First-principles data

monoclinic hafnia (P2_1/c, no. 14), pair made of a vacant oxygen site and indium at the hafnium position (Va_O–In_Hf), on the O site with 3 Hf neighbours at a mean 2.08 Å, net spin 0 μB at charge +1 and 1 μB at charge 0 by HSE06 (remark: one charge is never the lowest (negative U); such energies were too low in their lab check) → vertical emission energy for recombination of a conduction band electron with the defect in charge state +1 0.56 eV, vertical optical transition energy for electron ionization at q = 0 3.35 eV
4H-silicon carbide (P6_3mc, no. 186), platinum at the silicon position (Pt_Si), on the hexagonal site of Si, net spin 1 μB at charge +1 and 2 μB at charge 0 by r2SCAN (remark: the spin is unsure; such energies were too low in their lab check) → vertical emission energy for recombination of a conduction band electron with the defect in charge state +1 1.48 eV, vertical optical transition energy for electron ionization at q = 0 2.00 eV, E_em for hole capture at q = 0 (vertical, if radiative) 0.61 eV, vertical photoionization energy for hole emission from charge state +1 1.13 eV
c-silicon, pair made of a substitutional tin impurity and a substitutional sulfur impurity (Sn_Si–S_Si), net spin 0 μB at charge +2 and 1 μB at charge +1 by HSE06 (remark: such energies were too low in their lab check) → vertical emission energy for recombination of a conduction band electron with the defect in charge state +2 0.50 eV, vertical optical transition energy for electron ionization at q = +1 0.56 eV, E_em for hole capture at q = +1 (vertical, if radiative) 0.57 eV, vertical photoionization energy for hole emission from charge state +2 0.64 eV
β-silicon nitride, iron interstitial (Fe_i), net spin 3 μB at charge -1 and 2 μB at charge -2, in a metastable form at charge -2 by r2SCAN (remark: such energies were too low in their lab check) → vertical emission energy for recombination of a conduction band electron with the defect in charge state -1 0.11 eV, vertical optical transition energy for electron ionization at q = -2 1.59 eV, E_em for hole capture at q = -2 (vertical, if radiative) 3.40 eV, vertical photoionization energy for hole emission from charge state -1 4.88 eV
hexagonal gallium(III) nitride, titanium interstitial (Ti_i), net spin 0 μB at charge +4 and 1 μB at charge +3 by r2SCAN (remark: such energies were too low in their lab check) → vertical emission energy for recombination of a conduction band electron with the defect in charge state +4 1.29 eV, vertical photoionization energy for hole emission from charge state +4 1.07 eV
alpha-quartz SiO2 (P3221), As on Si's site next to interstitial H, net spin 1 μB at charge +1 and 0 μB at charge 0, in a metastable form at charge 0 by DD-r2SCAN (remark: one charge is never the lowest (negative U); such values missed their lab check) → vertical emission energy for recombination of a conduction band electron with the defect in charge state +1 4.67 eV, vertical optical transition energy for electron ionization at q = 0 8.53 eV, E_em for hole capture at q = 0 (vertical, if radiative) 2.05 eV, vertical photoionization energy for hole emission from charge state +1 5.91 eV